Compound; Space group; Functional; Remark; Mixing energy relative to InGaAs2 and InGaSb2 in the I-42d structure [meV per atom]
monoclinic InGaSbAs; Cc; r2SCAN+SOC; -; 14.60
monoclinic In2Ga2SbAs3; C2; optB88-vdW; doubtful: it includes the strain energy of another functional's geometry; 12.85